Calculated properties

Calculations on CO2 adsorbed on Si-terminated Mo5Si3(110) with rev-vdW-DF2 yield a closest O(ads)–Mo(surf) contact of 2.12 angstrom, a closest C(ads)–Si(surf) contact of 1.95 angstrom and a r_max(O–C), adsorbate-internal bonds of 1.42 angstrom. Calculations on the gas-phase dissociation GeMe3(SMe) → GeMe2(SMe) + CH3 with PBE0-D3(BJ)//ωB97X-D3(BJ) (remark: not checked against measurements) yield a D_0 of 3.21 eV. With HSE06 on r2SCAN geometries, we obtain for a metal with a share of the trapped electrons at interstitial H (charge -1; with two electrons trapped on metals) in amorphous InGaZnO_x (In/Ga/Zn molar ratio 2/3/1) (remark: such values missed their lab check; a learned potential made the glass; some sites may ionize in a larger cell; some sites include a lasting rearrangement of the glass; most sites are probably less stable than at charge +1) an arithmetic mean of the unsigned ⁷¹Ga quadrupole couplings C_Q (eQV_zz/h) at 7 such gallium sites of 23.3 MHz, a smallest absolute ⁷¹Ga NQCC (C_Q) across 7 sites where that atom is Ga of 14.2 MHz, an upper end of the range of unsigned ⁷¹Ga quadrupole couplings C_Q at 7 such gallium sites of 39.2 MHz and a standard deviation (1σ) of the magnitude of the ⁷¹Ga quadrupolar coupling constant C_Q over 7 sites where that atom is Ga of 8.9 MHz. With DFT (r2SCAN), we obtain for an O atom (bonded to 1 In and 3 Zn at 1.89 to 2.17 Å) (the lower in coupling of 2 such) in amorphous InGaZnO₄ quenched at 270 K/ps (defect-free, quenched sample 8) (remark: such values missed their lab check; a learned potential made the glass) a ¹⁷O quadrupolar coupling constant C_Q of 2.59 MHz and a η (EFG) of 0.25. Calculations on I replacing Ge in ordered Ge₀.₂₅Si₀.₇₅ (space group P4̄m2) (an ordered alloy) with DD-RSH-CAM (remark: this method missed its lab check) yield a q_min (lowest stable charge state) of 0.00 e. Calculations on dissociative electron capture by gaseous YCl₂(NCO) to give YCl(NCO)⁻ and atomic chlorine with ωB97M-V//ωB97X-D3(BJ) (remark: not checked against measurements) yield a thermochemical threshold Eth(0 K) of 3.75 eV. Calculations on the reaction Ru(dmbd)(CO)3* → Ru(CH3C(CH)C(CH2)CH3)(CO)3* + H* on Ru(0001) precovered with 3.8 NH per nm² (1.59 nm² cell, dmbd: 2,3-dimethylbutadiene) with harmonic transition-state theory on RPBE//rev-vdW-DF2 (remark: DFT didn't follow the whole path; may be too fast, as any rise to the separated fragments isn't counted) yield a log10(kf/s⁻¹) at 200 °C of 7.5, a log10(kf/s⁻¹) at 300 °C of 8.6, a log10(kf/s⁻¹) at 400 °C of 9.4 and a log10 of the reactive uptake coefficient at 300 °C, excluding site blocking by the layer of -11.2. With HSE06-D3(BJ)//r2SCAN+rVV10, we obtain for benzoic acid adsorbed on a-SiO₂ with an OH site density of 4.1 sites/nm² (1.45 nm² cell) (remark: not checked against measurements; one patch of a glass that a learned potential made; the slab has a lower form) an adsorption energy for molecular (undissociated) adsorption, negative if favorable of -1.53 eV. Calculations on the reaction MeCpH* → (MeCp)* + H* on Al/Sc-terminated Al3Sc(111) (MeCpH: 1-methylcyclopentadiene) with harmonic transition-state theory on RPBE//rev-vdW-DF2 yield a log10(kf/s⁻¹) at 200 °C of 10.1, a log10(kf/s⁻¹) at 300 °C of 10.6, a log10(kf/s⁻¹) at 400 °C of 11.0, a log10 kb (s⁻¹ per site, unit coverages) at 300 °C of 2.6 and a log10 of the reactive uptake coefficient per gas-surface collision at T = 300 °C of -7.6. With ωB97M-V//ωB97X-D3(BJ), we obtain for the gas-phase dissociative electron attachment e⁻ + Mg(NEt2)(OH) → Mg(OH) + NEt2⁻ (remark: not checked against measurements) a thermochemical threshold Eth(0 K) of 2.38 eV. Calculations on a freestanding [100]-oriented nanowire, 2.14 nm in diameter, of NiAl intermetallic (space group Pm3̄m) (88 atoms per repeat, as Al44Ni44) with DFT (r2SCAN) (remark: this method missed its lab check on elements' work functions) yield a work function of 4.53 eV. Calculations on the gas-phase dissociative ionization e⁻ + SnMeCl3 → SnMeCl2 + Cl⁺ + 2 e⁻ with ωB97M-V//ωB97X-D3(BJ) (remark: not checked against measurements) yield a thermochemical threshold Eth(0 K) of 16.77 eV. With hybrid DFT (HSE06), we obtain for the vacancy-Fe pair (V_N–Fe_Ga) in GaN (gallium nitride) (charge +3, spin 5/2, about C3v symmetry, nucleus: Ga with 4 N at 1.93 to 1.97 Å, 3.29 Å from the atom with the most spin, mean of 6 alike) a net spin within the atom's Voronoi cell of 0.011 electrons, a s contribution to the site's PAW-sphere spin magnetisation of 0.003 electrons, a p-orbital spin population in the atom's PAW sphere of 0.006 electrons and a Nd↑ − Nd↓ in the atom's PAW sphere of 0.005 electrons. With r2SCAN (VASP), we obtain for Si-site Sc at the (111) ESF in Si (space group Fd3̄m) (charge -1) (remark: not checked against measurements; a lower structure may be missing) a segregation energy at the site closest to the fault plane (negative = bound) of -0.146 eV. Calculations on the reaction Rh(Me-amd)(CO)2(g) → Rh(s) + CH3NCCH2(g) + HCN(g) + 2 CO(g) + 3/2 H2(g) (Me-amd: N,N'-dimethylacetamidinate) with RPBE//rev-vdW-DF2 (remark: this method missed its lab check, putting depositions too far uphill) yield a ΔE_rxn (electronic) of 4.19 eV, a ΔG at 200 °C with each gas at 1 bar of 0.57 eV, a ΔG at 300 °C with each gas at 1 bar of -0.06 eV and a ΔG at 400 °C with each gas at 1 bar of -0.70 eV. With LAK on r2SCAN geometries, we obtain for a Ga atom (bonded to 5 O; 3.96 Å from the defect) at an O vacancy holding two H (charge 0; as two H on metals; the missing O was bonded to 3 In; nearest metals In at 2.0 Å, In at 2.2 Å, In at 2.3 Å, Ga at 3.0 Å and Zn at 3.1 Å) in amorphous In-Ga-Zn oxide (In:Ga:Zn = 4:2:3) (remark: such values missed their lab check; a learned potential made the glass) a C_Q(⁷¹Ga) of 12.1 MHz. Calculations on the reaction Ir(EtCp)(chd)* → Ir(cyclo[C(CHCH3)CHCHCHCH])(chd)* + H* on Ir(111) precovered with 7.4 O per nm² (1.61 nm² cell, chd: 1,3-cyclohexadiene) with RPBE//rev-vdW-DF2 (remark: includes a transfer of charge that depends on the cell, and is probably overstated; an adsorbed state may be short-lived; the barrier may be too high, as the path starts above the reactants' lowest state; the reactant is unbound in this method, so this means little) yield an Ea from the adsorbed reactant of 1.69 eV. With r2SCAN on r2SCAN+rVV10 geometries, we obtain for an N atom (bonded to H and 2 C) of gaseous pyrrolidine (isolated molecule) a ground-state q_Bader(N) of -1.13 e and an atoms-in-molecules (AIM) charge on N with the core vacancy present and its charge counted of -1.14 e. With scalar-relativistic r2SCAN, we obtain for an isolated pair of neutral Si and Ba atoms (lowest electronic state found, spin-unrestricted) an excess of α over β electrons at an interatomic distance of 0.25 Å of 4, an excess of α over β electrons at an interatomic distance of 0.3 Å of 4, an excess of α over β electrons at an interatomic distance of 0.35 Å of 2, an excess of α over β electrons at an interatomic distance of 0.4 Å of 2, an excess of α over β electrons at an interatomic distance of 0.45 Å of 2 and an excess of α over β electrons at an interatomic distance of 0.5 Å of 2. Calculations on the gas-phase reaction AuMe3(PMe3) + NH3 → AuMe2(NH2)(PMe3) + CH4 with ωB97M-V//PBE0-D3(BJ) (remark: not checked against measurements) yield a reaction enthalpy ΔHr at T = 298 K of -5.3 kJ mol⁻¹, a reaction free energy at 298 K and 1 bar of -5 kJ mol⁻¹, a reaction free energy at 500 K and 1 bar of -5 kJ mol⁻¹ and a reaction free energy at 700 K and 1 bar of -4 kJ mol⁻¹. Calculations on the reaction B-C + H2O → B-OH + H-C of one molecule with one B-C bond in Si₂₈B₂₄N₅₄C₈H₁₀ model of amorphous SiBCN with 8 at.% hydrogen (at one 1.55 Å bond picked as typical, with the attacked B bonded to 2 N and 1 C, and the leaving C to 2 B and 2 Si at angles of 99°, 111° and 118° to the bond) with r2SCAN on r2SCAN+rVV10 geometries (remark: not checked against measurements; the glass is a bond-switching model; this glass's gap and easiest reactions may be those of defects) yield an energy of the pre-reaction complex relative to the gas-phase molecule and the bare glass of -0.43 eV. With PBE0-D3(BJ)//ωB97X-D3(BJ), we obtain for the gas-phase dissociative ionization e⁻ + Ru(CO)4(thf) → Ru(CO)3(thf)⁺ + CO + 2 e⁻ (thf: tetrahydrofuran) (remark: not checked against measurements) a thermochemical threshold Eth(0 K) of 7.78 eV. With r2SCAN+rVV10 + harmonic transition-state theory on rescaled rev-vdW-DF2 geometries and vibrations, we obtain for outward diffusion of B at the Ru/Si-terminated CsCl-type RuSi(110) surface (1.4 B atoms/nm², from its most stable site up to 2.15 Å deep to that on the surface) (remark: not checked against measurements; a host atom moved far off its site) a log10 of the rate coefficient in 1/s at 200 °C of 12.8, a log10 of the rate coefficient in 1/s at 300 °C of 12.8 and a log10 of the rate coefficient in 1/s at 400 °C of 12.8. With ωB97M-V without VV10//ωB97X-D3(BJ), we obtain for gaseous Ni(CO)3(OH2) (name: aquatricarbonylnickel) (remark: not checked against measurements) an isotropic static electronic polarizability of 12.2 Å3.